Calculated properties

Ba5IrBr5 in C2/m by r2SCAN+rVV10 => electrons per atom (filled shells, Ba 5p) 5.9, band centre from the valence band top (filled shells, Ba 5p) -14.75 eV, electrons per atom (filled shells, Ir 5d) 8.8, band centre from the valence band top (filled shells, Ir 5d) -2.14 eV, electrons per atom (filled shells, Br 4p) 5.8, band centre from the valence band top (filled shells, Br 4p) -5.72 eV
K2CuMnBr6 (potassium copper manganese bromide) in I4/m, no. 87 by r2SCAN+U+rVV10 => electrons per atom (filled shells, K 3p) 6.0, band centre from the valence band top (filled shells, K 3p) -12.94 eV, electrons per atom (filled shells, Cu 3d) 9.5, band centre from the valence band top (filled shells, Cu 3d) -2.43 eV, electrons per atom (filled shells, Mn 3d) 5.2, band centre from the valence band top (filled shells, Mn 3d) -3.87 eV
intermetallic Ir2CuAl8 in Immm, no. 71 by r2SCAN meta-GGA => electrons per atom (filled shells, Ir 5d) 8.2, band centre from the Fermi level (filled shells, Ir 5d) -3.84 eV, electrons per atom (filled shells, Cu 3d) 9.7, band centre from the Fermi level (filled shells, Cu 3d) -3.89 eV, electrons per atom (filled shells, Al 3p) 2.2, band centre from the Fermi level (filled shells, Al 3p) -4.51 eV
intermetallic SrPdSn2 in Cmcm, no. 63 by r2SCAN meta-GGA => electrons per atom (filled shells, Pd 4d) 9.4, band centre from the Fermi level (filled shells, Pd 4d) -3.47 eV, electrons per atom (filled shells, Sn 5s) 1.6, band centre from the Fermi level (filled shells, Sn 5s) -7.31 eV, electrons per atom (filled shells, Sn 5p) 3.0, band centre from the Fermi level (filled shells, Sn 5p) -2.76 eV
Tl2Bi2US6 (thallium bismuth uranium sulfide) in C2/m, no. 12 by r2SCAN+rVV10 => electrons per atom (filled shells, U 6d) 2.4, electrons per atom (filled shells, U 5f) 2.9, band centre from the valence band top (filled shells, U 5f) -0.71 eV, electrons per atom (filled shells, S 3p) 4.6, band centre from the valence band top (filled shells, S 3p) -2.86 eV
La6Ir3P (lanthanum iridium phosphide) in P2_1/m, no. 11 by r2SCAN meta-GGA => electrons per atom (filled shells, La 5d) 2.1, band centre from the Fermi level (filled shells, La 5d) -2.38 eV, electrons per atom (filled shells, La 4f) 0.2, band centre from the Fermi level (filled shells, La 4f) -2.26 eV, electrons per atom (filled shells, Ir 5d) 8.0, band centre from the Fermi level (filled shells, Ir 5d) -2.71 eV
Y5ZnAl4 in P4/mmm by r2SCAN meta-GGA => electrons per atom (filled shells, Y 4d) 2.3, band centre from the Fermi level (filled shells, Y 4d) -2.00 eV, electrons per atom (filled shells, Zn 3d) 9.9, band centre from the Fermi level (filled shells, Zn 3d) -7.21 eV, electrons per atom (filled shells, Al 3p) 2.2, band centre from the Fermi level (filled shells, Al 3p) -2.16 eV
intermetallic ZnInGa in F-43m, no. 216 by r2SCAN meta-GGA => electrons per atom (filled shells, Zn 3d) 9.9, band centre from the Fermi level (filled shells, Zn 3d) -7.92 eV, electrons per atom (filled shells, In 5s) 1.3, band centre from the Fermi level (filled shells, In 5s) -5.42 eV, electrons per atom (filled shells, In 5p) 2.1, band centre from the Fermi level (filled shells, In 5p) -3.74 eV
Cs2MoBr2Cl4 in I4/mmm by r2SCAN+U+rVV10 => electrons per atom (filled shells, Cs 5p) 6.0, band centre from the valence band top (filled shells, Cs 5p) -6.40 eV, electrons per atom (filled shells, Mo 4d) 4.4, electrons per atom (filled shells, Br 4p) 5.5, band centre from the valence band top (filled shells, Br 4p) -1.13 eV, electrons per atom (filled shells, Cl 3p) 5.5
Sb2(SO4)3 in P21/c by r2SCAN meta-GGA => electrons per atom (filled shells, O 2p) 4.9, band centre from the valence band top (filled shells, O 2p) -3.31 eV
GeV3O9 in Cc, no. 9 by r2SCAN+U => electrons per atom (filled shells, O 2p) 4.8, band centre from the valence band top (filled shells, O 2p) -4.35 eV
intermetallic Sr2NiAgSn4 in Amm2, no. 38 by r2SCAN meta-GGA => electrons per atom (filled shells, Ni 3d) 9.0, band centre from the Fermi level (filled shells, Ni 3d) -1.67 eV, electrons per atom (filled shells, Ag 4d) 9.8, band centre from the Fermi level (filled shells, Ag 4d) -5.28 eV, electrons per atom (filled shells, Sn 5s) 1.5, band centre from the Fermi level (filled shells, Sn 5s) -7.42 eV